According to PBEsol on HSE06 geometries, the O(i)–H(i) complex in cubic yttrium oxide (charge 0, spin 1/2, about C1 symmetry, nucleus: Y with 7 O at 2.25 to 2.36 Å, 2.25 Å from the atom with the most spin) (remark: this charge is never the stable one; the isotropic part lacks core polarization) has an isotropic ⁸⁹Y hyperfine coupling a of 6.14 MHz and an axial ⁸⁹Y hyperfine coupling b (A∥ = a + 2b) of -0.71 MHz.

According to HSE, N on O's site next to Y on Zr's site in HfZrO4 (Pc) (polar orthorhombic phase, Hf and Zr in alternate (001) planes, charge +3, spin 1/2, on the O site with 1 Hf and 2 Zr at a mean 2.11 Å, about C1 symmetry, nucleus: Y with 7 O at 2.09 to 2.77 Å and 1 N at 2.35 Å, part of the defect, 2.35 Å from the atom with the most spin) (remark: the isotropic part lacks core polarization) has an isotropic ⁸⁹Y hyperfine coupling a of -3.61 MHz and an axial ⁸⁹Y hyperfine coupling b (A∥ = a + 2b) of -2.98 MHz.